{"compound": "Co5B2Si2", "space_group": "P63/mmc", "method": "DFT-PBE", "total magnetic moment per atom [Bohr magnetons per atom]": 0.0}
{"compound": "LiLaW2Se8", "space_group": "I-4", "method": "DFT-PBEsol", "hole eff. mass (directional harmonic avg.) [m₀]": 1.023}
{"compound": "LuAlO3", "space_group": "P63/mmc", "system": "-0.5% biaxial strain in the (10-10) plane", "method": "DFT-r2SCAN", "E_strain [meV/atom]": 0.691, "half-trace of the in-plane stress tensor (compression negative) [GPa]": -1.602}
{"compound": "Si2GeSn", "space_group": "P-4m2", "system": "+0.5% biaxial strain in the (110) plane", "method": "PET-MAD-S 1.6 (machine-learned potential)", "remark": "without LO-TO splitting", "highest phonon wavenumber at q = 0 (without LO–TO splitting) [cm⁻¹]": 376}
{"compound": "MnFeCo2", "space_group": "P2/m", "system": "+2% uniaxial strain along [100]", "method": "MEAM (force field)", "volume [Å3/atom]": 12}
{"compound": "Cd2SeTe", "space_group": "P3m1", "system": "+1.5% biaxial strain in the (0001) plane", "method": "bond-order (force field)", "volume [Å3/atom]": 31}
{"compound": "Ti4SSe7", "space_group": "P3m1", "method": "rev-vdW-DF2", "D_calc [g cm⁻³]": 5.085, "mean distance to the closest neighbouring atom [Å]": 2.532, "cell length a [Å]": 3.502, "lattice constant c [Å]": 23.86, "average of the 6 shortest interatomic distances from the Ti site [Å]": 2.538}
{"compound": "MoSSe", "space_group": "P-6m2", "system": "-1.5% uniaxial strain along [11-20]", "method": "MACE-MPA-0+D3(BJ) (machine-learned potential)", "volume [Å3/atom]": 19}